Calculated properties

We ran r2SCAN on NiVO₄ (space group C2/m, no. 12) and found that its lattice constant a is 11.50 Å, its lattice constant b is 3.674 Å, its lattice constant c is 6.492 Å, its density is 4.399 g/cm³, its mean distance to the nearest neighbour is 1.758 Å and its β of the conventional cell is 107.1 °.
When Pt₄RhCu₅ (space group C2/m, no. 12) is calculated with r2SCAN, the formation energy is -0.11 eV/atom.